Calculated properties

trigonal Mg5 P4 Sr1 in P-3m1, trigonal
functional: PBEsol
conduction-band effective mass: 0.48 mₑ